DFT results

Mg substituting for Ga paired with O substituting for N at the 180° domain wall on (10-10) in wurtzite GaN, inversion boundary IDB* with zigzag structure, defect charge state 0, located at (0.333, 0.667, 0) and (0.333, 0.667, -0.5) of the paraelectric parent cell, periodic wall area 99 Å² per defect, wall moved without bending
functional: HSE06 on r2SCAN+rVV10 geometries
remark: not checked against measurements
domain-wall step barrier through the defect, easier direction: 3.241 eV
harder-direction activation barrier for a domain-wall step across the defect: 3.267 eV
maximum cumulative energy rise as the domain wall passes the defect, easier direction: 3.526 eV
maximum cumulative energy rise as the domain wall passes the defect, harder direction: 3.920 eV
clean-wall barrier for an equal wall area: 3.425 eV

substitutional Sn on the Ti site at the 180° domain wall lying in the (100) plane of tetragonal PbTiO3, a, b lattice-matched to SrTiO3, defect charge 0 e, position (0.5, 0.5, 0.5) in fractions of the non-polar parent unit cell, 1 defect/65 Å² of domain wall, wall constrained to stay flat while moving
functional: LDA on r2SCAN+rVV10 geometries
remark: not checked against measurements; may not be converged with the cell's length
domain-wall step barrier through the defect, easier direction: 0.233 eV
harder-direction activation barrier for a domain-wall step across the defect: 0.233 eV
maximum cumulative energy rise as the domain wall passes the defect, easier direction: 0.471 eV
maximum cumulative energy rise as the domain wall passes the defect, harder direction: 0.473 eV
clean-wall barrier for an equal wall area: 0.360 eV

V_O at the 180° domain wall parallel to (010) in the polar orthorhombic Pca2₁ phase of HfO2, opposite tetragonal-mode signs in the two domains, no polar-layer offset (locally Pbca), q = +1, defect at nonpolar parent coordinates (0.25, 0.25, 0.25), 4-coordinate O site, 53 Å² of DW per defect, DW motion with O crossing the cation plane
functional: r2SCAN on r2SCAN+rVV10 geometries
remark: not checked against measurements; uncorrected for its images' field, which can attract the wall
domain-wall step barrier through the defect, easier direction: 1.061 eV
harder-direction activation barrier for a domain-wall step across the defect: 1.107 eV
maximum cumulative energy rise as the domain wall passes the defect, easier direction: 1.130 eV
maximum cumulative energy rise as the domain wall passes the defect, harder direction: 1.131 eV

a proton bound to N at the 180° domain wall on (21-30) in wurtzite AlN, an IDB* with a kink every 2½ cells, whose step moves those kinks, charge +1, one defect per 82 Å² of wall
functional: r2SCAN+rVV10
remark: not checked against measurements; the defect partly reverses its neighbours; uncorrected for its images' field, which can attract the wall
domain-wall step barrier through the defect, easier direction: 0.775 eV
harder-direction activation barrier for a domain-wall step across the defect: 0.777 eV
maximum cumulative energy rise as the domain wall passes the defect, easier direction: 1.599 eV
maximum cumulative energy rise as the domain wall passes the defect, harder direction: 1.702 eV

Nb dopant on the Hf site at the 180° (100) domain wall in orthorhombic Pca2_1 HfO2, same tetragonal distortion in both domains, no polar-layer offset, q = +1, defect at nonpolar parent coordinates (0, 0, 0), 51 Å² of DW per defect, DW motion without O leaving its cation tetrahedron
functional: r2SCAN+rVV10
remark: not checked against measurements; the fixed cell favours places midway through a step; depends on the cell's width; uncorrected for its images' field, which can attract the wall
domain-wall step barrier through the defect, easier direction: 0.513 eV
harder-direction activation barrier for a domain-wall step across the defect: 0.516 eV
maximum cumulative energy rise as the domain wall passes the defect, easier direction: 0.513 eV
maximum cumulative energy rise as the domain wall passes the defect, harder direction: 0.516 eV

Y dopant on the Hf site at the 180° (010) domain wall in orthorhombic Pca2_1 Hf0.5Zr0.5O2, opposite sign of tetragonal distortion in the two domains, no polar-layer offset, local Pbca structure, cations layered along [001], defect of charge -1 at fractional coordinates (0, 0, 0) of the paraelectric parent, wall area 53 Å² per defect, oxygen crosses the cation plane as the wall moves
functional: r2SCAN+rVV10
remark: not checked against measurements; uncorrected for its images' field, which can attract the wall
domain-wall step barrier through the defect, easier direction: 0.825 eV
harder-direction activation barrier for a domain-wall step across the defect: 0.867 eV
maximum cumulative energy rise as the domain wall passes the defect, easier direction: 0.825 eV
maximum cumulative energy rise as the domain wall passes the defect, harder direction: 0.867 eV

Ta-for-Ga substitution at the (10-10) 180° domain wall of wurtzite-structure GaN, zigzag inversion domain wall IDB*, defect charge +2, one defect in every 99 Å² of wall plane, wall held planar throughout its motion
functional: HSE06 on r2SCAN+rVV10 geometries
remark: not checked against measurements; uncorrected for its images' field, which can attract the wall
domain-wall step barrier through the defect, easier direction: 2.679 eV
harder-direction activation barrier for a domain-wall step across the defect: 2.897 eV
maximum cumulative energy rise as the domain wall passes the defect, easier direction: 3.625 eV
maximum cumulative energy rise as the domain wall passes the defect, harder direction: 3.697 eV

vacant O site at the (11-20)-oriented 180° domain wall in w-ZnO, armchair inversion domain boundary, defect charge state +2, one defect per 116 Å² of wall area, wall kept planar as it moves
functional: PBEsol on r2SCAN+rVV10 geometries
remark: not checked against measurements; uncorrected for its images' field, which can attract the wall
domain-wall step barrier through the defect, easier direction: 0.679 eV
harder-direction activation barrier for a domain-wall step across the defect: 0.679 eV
maximum cumulative energy rise as the domain wall passes the defect, easier direction: 1.130 eV
maximum cumulative energy rise as the domain wall passes the defect, harder direction: 1.130 eV

Gd dopant on the Hf site at the 180° (100) domain wall in orthorhombic Pca2_1 Hf0.5Zr0.5O2, tetragonal pattern unchanged across the wall, polar layers unshifted, cations ordered in alternating planes ⊥ c, charge q = -1, defect position (0, 0, 0) in nonpolar parent-cell coordinates, wall area 51 Å²/defect, non-crossing wall motion (each O stays in its own cation tetrahedron)
functional: r2SCAN+rVV10
remark: not checked against measurements; the fixed cell favours places midway through a step; depends on the cell's width; uncorrected for its images' field, which can attract the wall
domain-wall step barrier through the defect, easier direction: 0.025 eV
harder-direction activation barrier for a domain-wall step across the defect: 0.027 eV
maximum cumulative energy rise as the domain wall passes the defect, easier direction: 0.352 eV
maximum cumulative energy rise as the domain wall passes the defect, harder direction: 0.370 eV

Zr-for-Ga substitution at the (10-10) 180° domain wall of wurtzite-structure GaN, zigzag inversion domain wall IDB*, defect charge +1, one defect in every 99 Å² of wall plane, wall held planar throughout its motion
functional: r2SCAN+rVV10
remark: not checked against measurements; uncorrected for its images' field, which can attract the wall
domain-wall step barrier through the defect, easier direction: 2.997 eV
harder-direction activation barrier for a domain-wall step across the defect: 3.003 eV
maximum cumulative energy rise as the domain wall passes the defect, easier direction: 3.516 eV
maximum cumulative energy rise as the domain wall passes the defect, harder direction: 3.560 eV

Si in place of Al at the 180° domain wall on (10-10) in wurtzite AlN, the zigzag inversion boundary IDB*, at +4% biaxial strain across the polar axis, charge +1, one defect per 94 Å² of wall, wall moving held flat
functional: r2SCAN+rVV10
remark: not checked against measurements; uncorrected for its images' field, which can attract the wall
domain-wall step barrier through the defect, easier direction: 2.501 eV
harder-direction activation barrier for a domain-wall step across the defect: 2.652 eV
maximum cumulative energy rise as the domain wall passes the defect, easier direction: 2.587 eV
maximum cumulative energy rise as the domain wall passes the defect, harder direction: 2.652 eV

W dopant on the Hf site at the 180° (010) domain wall in orthorhombic Pca2_1 Hf0.5Zr0.5O2, opposite sign of tetragonal distortion in the two domains, no polar-layer offset, local Pbca structure, cations layered along [001], defect of charge +2 at fractional coordinates (0, 0, 0) of the paraelectric parent, wall area 53 Å² per defect, oxygen crosses the cation plane as the wall moves
functional: PBEsol on r2SCAN+rVV10 geometries
remark: not checked against measurements; uncorrected for its images' field, which can attract the wall
domain-wall step barrier through the defect, easier direction: 0.901 eV
harder-direction activation barrier for a domain-wall step across the defect: 0.918 eV
maximum cumulative energy rise as the domain wall passes the defect, easier direction: 1.006 eV
maximum cumulative energy rise as the domain wall passes the defect, harder direction: 1.007 eV

Co-for-Zn substitution at the (21-30) 180° domain wall of wurtzite-structure ZnO, IDB*, kink density 1 per 2.5 cells, wall displacement via kink migration, charge 0, wall coverage one defect per 89 Å²
functional: r2SCAN+rVV10
remark: not checked against measurements
domain-wall step barrier through the defect, easier direction: 0.541 eV
harder-direction activation barrier for a domain-wall step across the defect: 0.542 eV
maximum cumulative energy rise as the domain wall passes the defect, easier direction: 0.541 eV
maximum cumulative energy rise as the domain wall passes the defect, harder direction: 0.545 eV
clean-wall barrier for an equal wall area: 0.491 eV

S-for-O substitution at the (21-30) 180° domain wall of wurtzite-structure ZnO, IDB*, kink density 1 per 2.5 cells, wall displacement via kink migration, charge 0, wall coverage one defect per 89 Å²
functional: HSE06 on r2SCAN+rVV10 geometries
remark: not checked against measurements
domain-wall step barrier through the defect, easier direction: 0.400 eV
harder-direction activation barrier for a domain-wall step across the defect: 0.407 eV
maximum cumulative energy rise as the domain wall passes the defect, easier direction: 0.546 eV
maximum cumulative energy rise as the domain wall passes the defect, harder direction: 0.562 eV
clean-wall barrier for an equal wall area: 0.486 eV

Si dopant on the Hf site at the 180° (010) domain wall in orthorhombic Pca2_1 HfO2, tetragonal order reversed and polar layers in registry across the DW (local Pbca structure), defect charge 0, site (0, 0, 0) of the nonpolar reference cell, 1 defect/106 Å² of DW, DW propagation by O displacement across the cation plane
functional: r2SCAN+rVV10
remark: not checked against measurements
domain-wall step barrier through the defect, easier direction: 1.004 eV
harder-direction activation barrier for a domain-wall step across the defect: 1.423 eV
maximum cumulative energy rise as the domain wall passes the defect, easier direction: 1.863 eV
maximum cumulative energy rise as the domain wall passes the defect, harder direction: 1.870 eV
clean-wall barrier for an equal wall area: 1.570 eV

N in place of O at the 180° domain wall on (010) in polar orthorhombic (Pca21) Hf0.5Zr0.5O2, with the tetragonal pattern reversed and the polar layers in register, which is locally Pbca, cations ordered in planes that alternate along c, charge -1, defect at (0.25, 0.25, 0.25) of the non-polar parent's cell, 4-fold O site, one defect per 53 Å² of wall, wall moving with oxygen crossing the cation plane
functional: PBEsol on r2SCAN+rVV10 geometries
remark: not checked against measurements; uncorrected for its images' field, which can attract the wall
domain-wall step barrier through the defect, easier direction: 0.749 eV
harder-direction activation barrier for a domain-wall step across the defect: 0.755 eV
maximum cumulative energy rise as the domain wall passes the defect, easier direction: 0.815 eV
maximum cumulative energy rise as the domain wall passes the defect, harder direction: 0.827 eV

Ca-for-Al substitution at the (10-10) 180° domain wall of wurtzite-structure AlN, zigzag inversion domain wall IDB*, defect charge -1, one defect in every 185 Å² of wall plane, wall held planar throughout its motion
functional: PBEsol on r2SCAN+rVV10 geometries
remark: not checked against measurements; uncorrected for its images' field, which can attract the wall
domain-wall step barrier through the defect, easier direction: 5.410 eV
harder-direction activation barrier for a domain-wall step across the defect: 5.723 eV
maximum cumulative energy rise as the domain wall passes the defect, easier direction: 5.750 eV
maximum cumulative energy rise as the domain wall passes the defect, harder direction: 5.750 eV

vacant N site at the (21-30)-oriented 180° domain wall in w-GaN, IDB*, kink density 1 per 2.5 cells, wall displacement via kink migration, charge +3, wall coverage one defect per 87 Å²
functional: r2SCAN+rVV10
remark: not checked against measurements; one structure has almost no gap; the spin state differs between the structures; an electronic state is unsure; uncorrected for its images' field, which can attract the wall
domain-wall step barrier through the defect, easier direction: 0.434 eV
harder-direction activation barrier for a domain-wall step across the defect: 0.447 eV
maximum cumulative energy rise as the domain wall passes the defect, easier direction: 1.600 eV
maximum cumulative energy rise as the domain wall passes the defect, harder direction: 1.630 eV

Zr-for-Al substitution at the (11-20) 180° domain wall of wurtzite-structure AlN, armchair inversion domain boundary, defect charge state +1, one defect per 107 Å² of wall area, wall kept planar as it moves
functional: r2SCAN+rVV10
remark: not checked against measurements; uncorrected for its images' field, which can attract the wall
domain-wall step barrier through the defect, easier direction: 1.737 eV
harder-direction activation barrier for a domain-wall step across the defect: 1.737 eV
maximum cumulative energy rise as the domain wall passes the defect, easier direction: 2.097 eV
maximum cumulative energy rise as the domain wall passes the defect, harder direction: 2.097 eV

Cr-for-Ga substitution at the (10-10) 180° domain wall of wurtzite-structure GaN, zigzag inversion domain wall IDB*, defect charge 0, one defect in every 99 Å² of wall plane, wall held planar throughout its motion
functional: LDA on r2SCAN+rVV10 geometries
remark: not checked against measurements; one structure has almost no gap
domain-wall step barrier through the defect, easier direction: 3.037 eV
harder-direction activation barrier for a domain-wall step across the defect: 3.284 eV
maximum cumulative energy rise as the domain wall passes the defect, easier direction: 3.744 eV
maximum cumulative energy rise as the domain wall passes the defect, harder direction: 3.751 eV

Si in place of Hf at the 180° domain wall on (010) in polar orthorhombic (Pca21) Hf0.5Zr0.5O2, with the tetragonal pattern kept and the polar layers in register, cations ordered in planes that alternate along c, charge 0, defect at (0, 0, 0) of the non-polar parent's cell, one defect per 53 Å² of wall, wall moving with oxygen staying in its cation tetrahedron
functional: HSE06 on r2SCAN+rVV10 geometries
remark: not checked against measurements; the defect partly reverses its neighbours
domain-wall step barrier through the defect, easier direction: 0.065 eV
harder-direction activation barrier for a domain-wall step across the defect: 0.465 eV
maximum cumulative energy rise as the domain wall passes the defect, easier direction: 0.992 eV
maximum cumulative energy rise as the domain wall passes the defect, harder direction: 0.993 eV

La dopant on the Hf site at the 180° (010) domain wall in orthorhombic Pca2_1 HfO2, tetragonal order reversed and polar layers in registry across the DW (local Pbca structure), defect charge -1, site (0, 0, 0) of the nonpolar reference cell, 1 defect/53 Å² of DW, DW propagation by O displacement across the cation plane
functional: HSE06 on r2SCAN+rVV10 geometries
remark: not checked against measurements; uncorrected for its images' field, which can attract the wall
domain-wall step barrier through the defect, easier direction: 0.945 eV
harder-direction activation barrier for a domain-wall step across the defect: 1.017 eV
maximum cumulative energy rise as the domain wall passes the defect, easier direction: 1.045 eV
maximum cumulative energy rise as the domain wall passes the defect, harder direction: 1.123 eV

Mn dopant on the Hf site at the 180° (010) domain wall in orthorhombic Pca2_1 Hf0.5Zr0.5O2, opposite sign of tetragonal distortion in the two domains, no polar-layer offset, local Pbca structure, cations layered along [001], defect of charge 0 at fractional coordinates (0, 0, 0) of the paraelectric parent, wall area 53 Å² per defect, oxygen crosses the cation plane as the wall moves
functional: HSE06 on r2SCAN+rVV10 geometries
remark: not checked against measurements
domain-wall step barrier through the defect, easier direction: 0.841 eV
harder-direction activation barrier for a domain-wall step across the defect: 1.150 eV
maximum cumulative energy rise as the domain wall passes the defect, easier direction: 1.178 eV
maximum cumulative energy rise as the domain wall passes the defect, harder direction: 1.178 eV
clean-wall barrier for an equal wall area: 0.849 eV

Ta in place of Hf at the 180° domain wall on (010) in polar orthorhombic (Pca21) Hf0.5Zr0.5O2, with the tetragonal pattern reversed and the polar layers in register, which is locally Pbca, cations ordered in planes that alternate along c, charge +1, defect at (0, 0, 0) of the non-polar parent's cell, one defect per 53 Å² of wall, wall moving with oxygen crossing the cation plane
functional: HSE06 on r2SCAN+rVV10 geometries
remark: not checked against measurements; uncorrected for its images' field, which can attract the wall
domain-wall step barrier through the defect, easier direction: 0.934 eV
harder-direction activation barrier for a domain-wall step across the defect: 0.943 eV
maximum cumulative energy rise as the domain wall passes the defect, easier direction: 0.984 eV
maximum cumulative energy rise as the domain wall passes the defect, harder direction: 0.986 eV

proton bound to O at the 180° domain wall on (11-20) in R3c LiTaO3, Y wall, defect charge +1, fractional position (0.25, 0.625, 0.875) in the non-polar parent's rhombohedral cell, areal density one defect per 81 Å²
functional: r2SCAN+rVV10
remark: not checked against measurements; uncorrected for its images' field, which can attract the wall
domain-wall step barrier through the defect, easier direction: 0.056 eV
harder-direction activation barrier for a domain-wall step across the defect: 0.068 eV
maximum cumulative energy rise as the domain wall passes the defect, easier direction: 0.653 eV
maximum cumulative energy rise as the domain wall passes the defect, harder direction: 0.669 eV

Al in place of Zr at the 180° domain wall on (010) in polar orthorhombic (Pca21) ZrO2, with the tetragonal pattern kept and the polar layers in register, charge -1, defect at (0, 0, 0) of the non-polar parent's cell, one defect per 54 Å² of wall, wall moving with oxygen staying in its cation tetrahedron
functional: LDA on r2SCAN+rVV10 geometries
remark: not checked against measurements; the wall slides freely from some places; uncorrected for its images' field, which can attract the wall
domain-wall step barrier through the defect, easier direction: 0.090 eV
harder-direction activation barrier for a domain-wall step across the defect: 0.234 eV
maximum cumulative energy rise as the domain wall passes the defect, easier direction: 0.571 eV
maximum cumulative energy rise as the domain wall passes the defect, harder direction: 0.571 eV

a vacancy of Ba paired with a vacancy of O at the 180° domain wall on (100) in tetragonal BaTiO3, with a and b clamped to SrTiO3, charge 0, defect at (0, 0, 0) and (-0.5, -0.5, 0) of the non-polar parent's cell, one defect per 65 Å² of wall, wall moving held flat
functional: LDA on r2SCAN+rVV10 geometries
remark: not checked against measurements; the defect partly reverses its neighbours; may not be converged with the cell's length
domain-wall step barrier through the defect, easier direction: 0.204 eV
harder-direction activation barrier for a domain-wall step across the defect: 0.218 eV
maximum cumulative energy rise as the domain wall passes the defect, easier direction: 0.412 eV
maximum cumulative energy rise as the domain wall passes the defect, harder direction: 0.439 eV

Sc in place of Al at the 180° domain wall on (10-10) in wurtzite AlN, the zigzag inversion boundary IDB*, charge 0, one defect per 93 Å² of wall, wall moving held flat
functional: r2SCAN+rVV10
remark: not checked against measurements
domain-wall step barrier through the defect, easier direction: 3.077 eV
harder-direction activation barrier for a domain-wall step across the defect: 3.199 eV
maximum cumulative energy rise as the domain wall passes the defect, easier direction: 3.190 eV
maximum cumulative energy rise as the domain wall passes the defect, harder direction: 3.203 eV
clean-wall barrier for an equal wall area: 3.109 eV

O in place of N at the 180° domain wall on (21-30) in wurtzite AlN, an IDB* with a kink every 2½ cells, whose step moves those kinks, at -2% biaxial strain across the polar axis, charge +1, one defect per 81 Å² of wall
functional: HSE06 on r2SCAN+rVV10 geometries
remark: not checked against measurements; uncorrected for its images' field, which can attract the wall
domain-wall step barrier through the defect, easier direction: 1.067 eV
harder-direction activation barrier for a domain-wall step across the defect: 1.071 eV
maximum cumulative energy rise as the domain wall passes the defect, easier direction: 1.401 eV
maximum cumulative energy rise as the domain wall passes the defect, harder direction: 1.448 eV

Al dopant on the Hf site at the 180° (010) domain wall in orthorhombic Pca2_1 HfO2, with the tetragonal pattern reversed and the polar layers in register, which is locally Pbca, charge -1, defect at (0, 0, 0) of the non-polar parent's cell, one defect per 53 Å² of wall, wall moving with oxygen staying in its cation tetrahedron
functional: LDA on r2SCAN+rVV10 geometries
remark: not checked against measurements; uncorrected for its images' field, which can attract the wall
domain-wall step barrier through the defect, easier direction: 1.744 eV
harder-direction activation barrier for a domain-wall step across the defect: 1.923 eV
maximum cumulative energy rise as the domain wall passes the defect, easier direction: 1.985 eV
maximum cumulative energy rise as the domain wall passes the defect, harder direction: 1.985 eV

V_O at the 180° domain wall parallel to (010) in the polar orthorhombic Pca2₁ phase of Hf0.5Zr0.5O2, sign change of the tetragonal order parameter at a locally Pbca wall, polar sheets in register, layer-by-layer cation order along c, charge +2 defect at (x, y, z) = (0.25, 0.75, 0.25) of the nonpolar parent cell, 3-fold O site, one every 53 Å² of wall, O crosses the metal plane during wall migration
functional: r2SCAN on r2SCAN+rVV10 geometries
remark: not checked against measurements; uncorrected for its images' field, which can attract the wall
domain-wall step barrier through the defect, easier direction: 0.946 eV
harder-direction activation barrier for a domain-wall step across the defect: 1.066 eV
maximum cumulative energy rise as the domain wall passes the defect, easier direction: 1.113 eV
maximum cumulative energy rise as the domain wall passes the defect, harder direction: 1.113 eV

Fe-for-Al substitution at the (11-20) 180° domain wall of wurtzite-structure AlN, armchair inversion domain boundary, defect charge state 0, one defect per 107 Å² of wall area, wall kept planar as it moves
functional: PBEsol on r2SCAN+rVV10 geometries
remark: not checked against measurements
domain-wall step barrier through the defect, easier direction: 1.784 eV
harder-direction activation barrier for a domain-wall step across the defect: 1.784 eV
maximum cumulative energy rise as the domain wall passes the defect, easier direction: 1.944 eV
maximum cumulative energy rise as the domain wall passes the defect, harder direction: 1.953 eV
clean-wall barrier for an equal wall area: 1.873 eV